Calculated properties

## unpassivated, adsorbate-free Si(001) surface, 2×1, reaction GeH3CH3(g) → GeH2CH3* + H* (dissociative adsorption) at facing atoms of two dimer rows (bare Si and bare Si), 2.36 nm² surface cell
transition-state theory on r2SCAN+rVV10 results
remark: this method missed its lab check on barriers; a state with two lone dangling bonds may have a lower, spin-polarized form; the saddle may be that of another motion
log10 of the rate of crossing the barrier in s⁻¹ (from the gas at 1 Torr, per free site, 600 °C): 4.4
log10 of the rate of crossing the barrier in s⁻¹ (from the gas at 1 Torr, per free site, 800 °C): 3.9
log10 of the rate of crossing the barrier in s⁻¹ (from the gas at 1 Torr, per free site, 1000 °C): 3.6
log10 of the rate constant of crossing the barrier in s⁻¹ (from the adsorbed state, 400 °C): 11.5
log10 of the rate constant of crossing the barrier in s⁻¹ (from the adsorbed state, 600 °C): 11.6
log10 of the rate constant of crossing the barrier in s⁻¹ (from the adsorbed state, 800 °C): 11.7

## amorphous Al2O3 with 7.2 F per nm², ligand transfer F* + GeCl4 → Cl* + GeFCl3, which hands Cl to a top Al atom (originally bonded to 2 O and 2 F), 1.11 nm² cell
transition-state theory on RPBE//r2SCAN+rVV10 results
remark: r2SCAN+rVV10 missed its lab check on barriers; a lower path may exist; one patch of a glass that a learned potential made; the surface is metastable, as it has a lower form
log10 of the rate of crossing the barrier in s⁻¹ (from the gas at 1 Torr, per free site, 150 °C): -12.7
log10 of the rate of crossing the barrier in s⁻¹ (from the gas at 1 Torr, per free site, 250 °C): -10.1
log10 of the rate of crossing the barrier in s⁻¹ (from the gas at 1 Torr, per free site, 350 °C): -8.4

## β-Si3N4(0001) with 6.0 NH2 and 6.0 NH per nm², reaction N-H* + SiH3Me → N-SiH2Me* + H2 (first ligand exchange), 1.50 nm² cell
transition-state theory on HSE06-D3(BJ)//r2SCAN+rVV10 with a ωB97M-V cluster correction results
remark: r2SCAN+rVV10 missed its lab check on barriers
log10 of the rate of crossing the barrier in s⁻¹ (from the gas at 1 Torr, per free site, 100 °C): -13.7
log10 of the rate of crossing the barrier in s⁻¹ (from the gas at 1 Torr, per free site, 200 °C): -10.4
log10 of the rate of crossing the barrier in s⁻¹ (from the gas at 1 Torr, per free site, 300 °C): -8.2
log10 of the rate of crossing the barrier in s⁻¹ (from the gas at 1 Torr, per free site, 400 °C): -6.7
log10 of the rate constant of crossing the barrier in s⁻¹ (from the adsorbed state, 100 °C): -8.0
log10 of the rate constant of crossing the barrier in s⁻¹ (from the adsorbed state, 200 °C): -4.0

## pristine rutile TiO₂(110), ligand transfer O* + COF2 → O-COF* + F*, which hands F to a top Ti atom (originally bonded to 5 O), 1.15 nm² surface cell
transition-state theory on ωB97M-V//r2SCAN+rVV10 results
remark: not checked against measurements; sensitive to the slab's thickness
log10 of the rate of crossing the barrier in s⁻¹ (from the gas at 1 Torr, per free site, 250 °C): 1.8
log10 of the rate of crossing the barrier in s⁻¹ (from the gas at 1 Torr, per free site, 350 °C): 1.5
log10 of the rate constant of crossing the barrier in s⁻¹ (from the adsorbed state, 150 °C): 1.3
log10 of the rate constant of crossing the barrier in s⁻¹ (from the adsorbed state, 250 °C): 3.5
log10 of the rate constant of crossing the barrier in s⁻¹ (from the adsorbed state, 350 °C): 5.0

## hydroxylated beta-Ga₂O₃ (010) surface with 5.8 terminal and 5.8 bridging OH groups per square nanometre, reaction O-H* + SnCl4 → O-SnCl3* + HCl (first ligand exchange), 1.37 nm² surface cell
transition-state theory on ωB97M-V//r2SCAN+rVV10 results
remark: r2SCAN+rVV10 missed its lab check on barriers
log10 of the rate of crossing the barrier in s⁻¹ (from the gas at 1 Torr, per free site, 400 °C): 2.7
log10 of the rate constant of crossing the barrier in s⁻¹ (from the adsorbed state, 100 °C): -5.2
log10 of the rate constant of crossing the barrier in s⁻¹ (from the adsorbed state, 200 °C): -1.5
log10 of the rate constant of crossing the barrier in s⁻¹ (from the adsorbed state, 300 °C): 1.0
log10 of the rate constant of crossing the barrier in s⁻¹ (from the adsorbed state, 400 °C): 2.7

## amorphous SiO2 with 4.1 OH per nm², reaction (O)2ZrCl2* + H2O → (O)2ZrCl(OH)* + HCl (co-reactant's ligand exchange; following O-H* + ZrCl4 → O-ZrCl3* + HCl and then O-H* + O-ZrCl3* → (O)2ZrCl2* + HCl; the grafted Zr is bonded to two O and one OH of the surface), 1.45 nm² cell
transition-state theory on HSE06-D3(BJ)//r2SCAN+rVV10 results
remark: r2SCAN+rVV10 missed its lab check on barriers; one patch of a glass that a learned potential made; the products lie above the transition state
log10 of the rate of crossing the barrier in s⁻¹ (from the gas at 1 Torr, per free site, 300 °C): 2.9
log10 of the rate of crossing the barrier in s⁻¹ (from the gas at 1 Torr, per free site, 400 °C): 2.7
log10 of the rate constant of crossing the barrier in s⁻¹ (from the adsorbed state, 100 °C): 0.7
log10 of the rate constant of crossing the barrier in s⁻¹ (from the adsorbed state, 200 °C): 3.0
log10 of the rate constant of crossing the barrier in s⁻¹ (from the adsorbed state, 300 °C): 4.5
log10 of the rate constant of crossing the barrier in s⁻¹ (from the adsorbed state, 400 °C): 5.6

## (2×1) Si₀.₅Ge₀.₅(100) with one hydrogen atom chemisorbed on each atom of the surface dimers, etch step (*Ge)2(*SiH)Ge• + CH3Cl(g) → (*Ge)2(*SiH)GeCl + CH3(g) (the dangling bond taking Cl from CH3Cl), 1.22 nm² surface cell
transition-state theory on HSE06-D3(BJ)//r2SCAN+rVV10 with a ωB97M-V cluster correction results
remark: r2SCAN+rVV10 missed its lab check on barriers; one random arrangement of the alloy; semilocal DFT tends to lower or remove radicals' barriers
log10 of the rate of crossing the barrier in s⁻¹ (from the gas at 1 Torr, per free site, 25 °C): -6.1
log10 of the rate of crossing the barrier in s⁻¹ (from the gas at 1 Torr, per free site, 250 °C): -1.8
log10 of the rate of crossing the barrier in s⁻¹ (from the gas at 1 Torr, per free site, 600 °C): 0.7
log10 of the rate constant of crossing the barrier in s⁻¹ (from the adsorbed state, 25 °C): -0.8
log10 of the rate constant of crossing the barrier in s⁻¹ (from the adsorbed state, 250 °C): 5.1
log10 of the rate constant of crossing the barrier in s⁻¹ (from the adsorbed state, 600 °C): 8.2

## Ge(110) surface covered with adsorbed hydrogen, reaction GeH3SiH3(g) + H* → GeH3* + SiH4(g) (exchange with a surface group; the molecule's Ge atom gives one of its own H atoms to the leaving group, and takes the surface's) at a surface Ge atom, 1.36 nm² surface cell
transition-state theory on ωB97M-V//r2SCAN+rVV10 with a CCSD(T) cluster correction results
remark: not checked against measurements
log10 of the rate of crossing the barrier in s⁻¹ (from the gas at 1 Torr, per free site, 300 °C): -8.9
log10 of the rate of crossing the barrier in s⁻¹ (from the gas at 1 Torr, per free site, 400 °C): -7.1
log10 of the rate of crossing the barrier in s⁻¹ (from the gas at 1 Torr, per free site, 500 °C): -5.8
log10 of the rate constant of crossing the barrier in s⁻¹ (from the adsorbed state, 300 °C): -0.7
log10 of the rate constant of crossing the barrier in s⁻¹ (from the adsorbed state, 400 °C): 1.3
log10 of the rate constant of crossing the barrier in s⁻¹ (from the adsorbed state, 500 °C): 2.8

## hydroxylated rutile SnO₂ (110) surface with terminal and bridging OH densities of 4.7 and 4.7 nm⁻² respectively, reaction O-SnMe3* + H2O → O-SnMe2(OH)* + CH4 (co-reactant's ligand exchange; following O-H* + SnMe4 → O-SnMe3* + CH4; the grafted Sn is bonded to one O of the surface), 1.29 nm² surface cell
transition-state theory on rev-vdW-DF2//r2SCAN+rVV10 results
remark: r2SCAN+rVV10 missed its lab check on barriers; other bonds change too; sensitive to the slab's thickness
log10 of the rate of crossing the barrier in s⁻¹ (from the gas at 1 Torr, per free site, 100 °C): -8.7
log10 of the rate of crossing the barrier in s⁻¹ (from the gas at 1 Torr, per free site, 200 °C): -6.6
log10 of the rate of crossing the barrier in s⁻¹ (from the gas at 1 Torr, per free site, 300 °C): -5.2
log10 of the rate of crossing the barrier in s⁻¹ (from the gas at 1 Torr, per free site, 400 °C): -4.3
log10 of the rate constant of crossing the barrier in s⁻¹ (from the adsorbed state, 100 °C): -6.3
log10 of the rate constant of crossing the barrier in s⁻¹ (from the adsorbed state, 200 °C): -2.5

## clean InAs (110) facet, reaction As(CH3)3(g) → As(CH3)2* + CH3* (dissociative adsorption; As(CH3)2 goes to the As atom and CH3 to the In atom) at two bonded surface atoms (bare In and bare As), 1.57 nm² surface cell
transition-state theory on HSE06-D3(BJ)//r2SCAN+rVV10 results
remark: r2SCAN+rVV10 missed its lab check on barriers; a lower path may exist
log10 of the rate of crossing the barrier in s⁻¹ (from the gas at 1 Torr, per free site, 400 °C): -9.0
log10 of the rate of crossing the barrier in s⁻¹ (from the gas at 1 Torr, per free site, 550 °C): -6.9
log10 of the rate of crossing the barrier in s⁻¹ (from the gas at 1 Torr, per free site, 700 °C): -5.5
log10 of the rate constant of crossing the barrier in s⁻¹ (from the adsorbed state, 400 °C): -6.3
log10 of the rate constant of crossing the barrier in s⁻¹ (from the adsorbed state, 550 °C): -2.7
log10 of the rate constant of crossing the barrier in s⁻¹ (from the adsorbed state, 700 °C): -0.2